Crystal & Space group & Theory & Crystallographic density D$_{x}$ [g/cm^3] & Energy above the lowest-energy combination of other phases [meV per atom] \\
\hline
tetragonal SrY$_{2}$NiO$_{5}$ & P4/mbm & r2SCAN+U & 5.89 & 58 \\